First-principles data

| crystal | symmetry | method | average DOS within approximately ±0.2 eV of the Fermi level [states/eV per atom] |
|---|---|---|---|
| Li2AgP | P63/mmc | DFT (PBEsol) | 0.072 |